Computed values

Task: estimate the LAK with a full core hole on r2SCAN geometries result for an O atom (neighbours Zn at 1.97 Å (which has 4 O), Zn at 2.01 Å (4 O), In at 2.15 Å (6 O), Zn at 2.20 Å (4 O); 3.18 Å from the defect) at an O vacancy (charge 0; the missing O was bonded to 2 In and 2 Zn; nearest metals In at 1.7 Å, Zn at 2.1 Å, Zn at 2.4 Å, In at 2.6 Å and Zn at 3.2 Å) in indium zinc oxide (amorphous, 1 In per 2 Zn) (1 eV broadening, energy scale calibrated to ZnO's measured peak) (remark: such values missed their lab check; a learned potential made the glass; it may ionize in a larger cell).
Answer: rising-edge energy at 0.25 Mb in the O K-edge absorption spectrum 531.48 eV, E_centroid (O K-edge XAS, 528–548 eV) 538.43 eV, X-ray absorption peak energy Ep (O K edge, 1st of 4 peaks) 533.0 eV, O K-edge absorption peak energy (2nd of 4 peaks) 536.6 eV, E_peak (O K-edge absorption, peak 3 of 4) 539.0 eV and O K-edge XAS peak position (4th of 4 peaks) 543.9 eV

Task: estimate the r2SCAN+rVV10 result for wurtzite ZnO with Na on 16.7% of the cation sites and In on 16.7% of the cation sites (stress-free, one quasi-random Zn32Na8In8O48 cell).
Answer: mass density 5.378 g/cm^3